DFT results

Calculations on the extrinsic stacking fault on (111) in GaN (space group F-43m) with r²SCAN (remark: not checked against measurements) yield a planar fault energy of -54.4 mJ/m² and an unrelaxed fault energy of -54.0 mJ/m². Calculations on the cubic stacking inclusion, four layers thick, on (0001) in Y (space group P6$_{3}$/mmc, hexagonal) (both faces together) with LDA on r2SCAN geometries (remark: not checked against measurements) yield a planar fault energy of 75.9 mJ/m². With r²SCAN, we obtain for the I3 (T2) stacking fault on (0001) in SiC (space group P63mc) (remark: not checked against measurements) a planar fault energy of -58.8 mJ/m² and an unrelaxed fault energy of -56.5 mJ/m². Calculations on the antiphase boundary with (110) as its boundary plane in BN (space group F$\bar{4}$3m, cubic) (after sliding sideways from the ideal structure, with 10×10²⁰ free electrons per cm³) with LDA on r2SCAN geometries (remark: not checked against measurements) yield a planar fault energy of 5980 mJ/m². Calculations on the intrinsic stacking fault on (111) in a random diamond-cubic Ge0.917Sn0.083 alloy (without segregation) with PBEsol on r2SCAN geometries (remark: the same calculation in r2SCAN missed its lab check) yield a fault energy per unit area of 66.8 mJ/m². Calculations on the laterally shifted antiphase boundary on (110) in InAs (space group F$\bar{4}$3m, cubic) (after sliding sideways from the ideal structure) with r²SCAN (remark: not checked against measurements) yield a planar fault energy of 507 mJ/m². With LDA on r2SCAN geometries, we obtain for the (111) lamella of four hexagonal-stacked layers in ZnS (space group F$\bar{4}$3m, cubic) (both faces together) (remark: not checked against measurements) a planar fault energy of 33.7 mJ/m². With RPBE on r2SCAN geometries, we obtain for the I2-type stacking fault in the (0001) plane of random substitutional hcp Ru$_{0.917}$Pt$_{0.083}$ (without segregation) (remark: the same calculation in r2SCAN missed its lab check) a fault energy per unit area of 447 mJ/m². Calculations on the 3-layer microtwin on (111) in AlAs (space group F$\bar{4}$3m, cubic) (both faces together) with PBEsol on r2SCAN geometries (remark: not checked against measurements) yield a planar fault energy of 14.4 mJ/m². Calculations on the (111) superlattice intrinsic stacking fault in AuCu$_{3}$ (space group Pm$\bar{3}$m, cubic) (with a shift of 1/3[-1-12]) with PBEsol on r2SCAN geometries (remark: the same calculation in r2SCAN missed its lab check) yield a planar fault energy of 69.0 mJ/m². Calculations on the antiphase boundary with (110) as its boundary plane in AlIr (space group Pm$\bar{3}$m, cubic) (with a shift of 1/2[1-11], after sliding sideways from the ideal structure, under 3% tensile strain along the plane's normal, counting the work against that constant stress) with r²SCAN (remark: this method missed its lab check) yield a planar fault energy of 345 mJ/m². Calculations on the intrinsic (111) fault in a sphalerite-structure Cd$_{0.5}$Mg$_{0.5}$Te random alloy (without segregation) with PBEsol on r2SCAN geometries (remark: the same calculation in r2SCAN missed its lab check) yield a fault energy per unit area of 3.1 mJ/m². With r²SCAN, we obtain for the I$_{2}$ stacking fault on (0001) in Re (space group P6$_{3}$/mmc, hexagonal) (under 2% tensile biaxial strain in the plane) (remark: not checked against measurements) a planar fault energy of 195 mJ/m². With r²SCAN, we obtain for the laterally shifted antiphase boundary on (110) in CdS (space group F$\bar{4}$3m, cubic) (after sliding sideways from the ideal structure) (remark: not checked against measurements) a planar fault energy of 352 mJ/m². Calculations on the CTB on (111) in Cu (space group Fm$\bar{3}$m, cubic) (under 3% tensile strain along the plane's normal, counting the work against that constant stress) with r²SCAN (remark: not checked against measurements) yield a planar fault energy of 20.0 mJ/m². With HSE06 on r2SCAN geometries, we obtain for the ISF lying in the (111) plane of GaSb (space group F$\bar{4}$3m, cubic) (with 10×10²⁰ free holes per cm³) (remark: not checked against measurements; the cell has little or no gap) a planar fault energy of 39.6 mJ/m².